DFT results

[GGA-PBE] rhombohedral Li₂TaNbO₆ (space group R3̄, rhombohedral) (remark: without LO-TO splitting): top optical phonon = 868 cm-1
[GGA-PBE] tetragonal PtBi₂ (platinum dibismuthide) (space group I4/mmm, tetragonal) (remark: without LO-TO splitting): top optical phonon = 92 cm-1
[MACE-MPA-0 (machine-learned potential)] orthorhombic WPtPd (space group Imm2, orthorhombic) (remark: without LO-TO splitting): top optical phonon = 186 cm-1
[PET-OMat-S (machine-learned potential)] orthorhombic GdYGe₂ (space group Amm2, orthorhombic) (remark: without LO-TO splitting): top optical phonon = 192 cm-1
[GGA-PBEsol] tetragonal Zr₄CAs₄ (space group I4/mmm, tetragonal) (remark: without LO-TO splitting): top optical phonon = 370 cm-1
[SevenNet-0 (machine-learned potential)] AuCuSn2 (space group P-3m1) (remark: without LO-TO splitting): top optical phonon = 168 cm-1
[MACE-MPA-0 (machine-learned potential)] PtNiGeSi (space group Pmc21) (remark: without LO-TO splitting): top optical phonon = 357 cm-1
[EAM (force field)] CoNiCu (space group P3m1) (remark: without LO-TO splitting): top optical phonon = 271 cm-1
[GGA-PBEsol] cubic FeW₃ (space group Fm3̄m, cubic) (remark: without LO-TO splitting): top optical phonon = 207 cm-1
[r²SCAN] orthorhombic ordered TiGa₀.₅Al₀.₅ (space group Pmmm, orthorhombic) (remark: without LO-TO splitting): top optical phonon = 322 cm-1
[GGA-PBEsol] rhombohedral PbSnSSe (space group R3m, rhombohedral) (remark: without LO-TO splitting): top optical phonon = 183 cm-1
[PET-OMAD-S (machine-learned potential)] Y2Al3SnSi (space group Cm) (remark: without LO-TO splitting): top optical phonon = 325 cm-1
[GGA-PBE] orthorhombic TiWO₅ (space group Pmn2₁, orthorhombic) (remark: without LO-TO splitting): top optical phonon = 956 cm-1
[SevenNet-0 (machine-learned potential)] monoclinic ordered Zr₀.₆Ti₀.₄N (space group C2/m, monoclinic) (remark: without LO-TO splitting): top optical phonon = 503 cm-1
[GGA-PBE] monoclinic Cd₃Zn₂Se₄Te (space group Cm, monoclinic) (remark: without LO-TO splitting): top optical phonon = 196 cm-1
[MACE-MPA-0 (machine-learned potential)] orthorhombic AgCu₃O₂ (space group Cmce, orthorhombic) (remark: without LO-TO splitting): top optical phonon = 592 cm-1
[PET-MAD-S 1.6+D3(BJ) (machine-learned potential)] rhombohedral ordered Ga₀.₈Al₀.₂P (space group R3m, rhombohedral) (remark: without LO-TO splitting): top optical phonon = 464 cm-1
[MACE-MPA-0 (machine-learned potential)] Pd2Ni3 (space group Immm) (remark: without LO-TO splitting): top optical phonon = 226 cm-1
[PET-MAD-S 1.6+D3(BJ) (machine-learned potential)] monoclinic Bi₄SSe₃Te₂ (space group C2/m, monoclinic) (remark: without LO-TO splitting): top optical phonon = 183 cm-1
[PET-OMAD-S (machine-learned potential)] monoclinic Cd₃Zn₂S₂Se₃ (space group Cm, monoclinic) (remark: without LO-TO splitting): top optical phonon = 310 cm-1
[PET-OMAD-S (machine-learned potential)] rhombohedral ordered Hg₀.₈Zn₀.₂Se (space group R3m, rhombohedral) (remark: without LO-TO splitting): top optical phonon = 215 cm-1
[PET-OMat-S (machine-learned potential)] monoclinic Ti₅Te₂Se₂ (space group C2/m, monoclinic) (remark: without LO-TO splitting): top optical phonon = 293 cm-1
[SevenNet-l3i5 (machine-learned potential)] Co4SiGe3 (space group Cm) (remark: without LO-TO splitting): top optical phonon = 369 cm-1
[PET-MAD-S 1.6+D3(BJ) (machine-learned potential)] trigonal HfSiC₂ (space group P3m1, trigonal) (remark: without LO-TO splitting): top optical phonon = 874 cm-1
[MACE-MPA-0+D3(BJ) (machine-learned potential)] monoclinic ordered In₀.₇₅Ga₀.₂₅Se (space group Cm, monoclinic) (remark: without LO-TO splitting): top optical phonon = 251 cm-1
[PET-OMAD-S (machine-learned potential)] orthorhombic SnSi₂CGe₂ (space group Imm2, orthorhombic) (remark: without LO-TO splitting): top optical phonon = 533 cm-1
[GGA-PBEsol] InAl4P2As3 (space group R3m) (remark: without LO-TO splitting): top optical phonon = 432 cm-1
[MACE-MPA-0 (machine-learned potential)] monoclinic ordered NiGe₀.₅Si₀.₅ (space group P2₁, monoclinic) (remark: without LO-TO splitting): top optical phonon = 339 cm-1
[EAM (force field)] FePd (space group R-3m) (remark: without LO-TO splitting): top optical phonon = 245 cm-1
[PET-OMat-S (machine-learned potential)] tetragonal HfTaC₂ (space group P4/mmm, tetragonal) (remark: without LO-TO splitting): top optical phonon = 625 cm-1
[GGA-PBE] orthorhombic SnSi₂Ge₃ (space group Pmn2₁, orthorhombic) (remark: without LO-TO splitting): top optical phonon = 444 cm-1
[GGA-PBEsol] tetragonal ordered In₀.₂Ga₀.₈As (space group I4̄, tetragonal) (remark: without LO-TO splitting): top optical phonon = 264 cm-1